formula	symmetry	theory	formation energy [eV/atom]
TaZnGaGe	I-4m2	HSE06	-0.10